Simulation summary

EuBi3O4Br4 in P4mm by r2SCAN+rVV10 (remark: the magnetic order is undecided) => largest atomic moment 6.04 μB, magnetisation 0.28 T, size of the spin polarisation at Fermi level 94 %, lead of parallel spins over the best other order 0.0 meV per magnetic atom
CoTiAs2O6 in P42/n by r2SCAN+U => largest atomic moment 2.57 μB, magnetisation 0.00 T, lead of parallel spins over the best other order -3 meV per magnetic atom